PBEsol + Boltzmann transport with a constant mean free path run on skutterudite LaOs4As12, r2SCAN-relaxed structure (remark: the same calculation in r2SCAN missed its lab check) finished: 295 K Hall concentration (unsigned, from the mean Hall coefficient) = 0.402 ×10²² cm⁻³, carrier Hall mobility normalised to a mean free path of 1 nm at 295 K = 5.06 cm²/(V s)
r²SCAN + Boltzmann transport with a constant mean free path run on H-phase Ti2CS, r2SCAN-relaxed structure (remark: this method missed its lab check) finished: 295 K Hall concentration (unsigned, from the mean Hall coefficient) = 0.385 ×10²² cm⁻³, carrier Hall mobility normalised to a mean free path of 1 nm at 295 K = 5.64 cm²/(V s)
PBEsol + Boltzmann transport with a constant mean free path run on CrB-type HfAl, relaxed using the r2SCAN functional, a the shortest axis and b the longest (remark: the same calculation in r2SCAN missed its lab check; so anisotropic that a polycrystal's value can lie far from the mean) finished: 295 K Hall concentration (unsigned, from the mean Hall coefficient) = 1.25 ×10²² cm⁻³, carrier Hall mobility normalised to a mean free path of 1 nm at 295 K = 3.95 cm²/(V s)
PBEsol + Boltzmann transport with a constant mean free path run on YMo6Se8 (R-3), r2SCAN structure (remark: the same calculation in r2SCAN missed its lab check; the mean Hall coefficient's sign depends on the scattering that is assumed; so anisotropic that a polycrystal's value can lie far from the mean) finished: 295 K Hall concentration (unsigned, from the mean Hall coefficient) = 1.63 ×10²² cm⁻³, carrier Hall mobility normalised to a mean free path of 1 nm at 295 K = 0.747 cm²/(V s)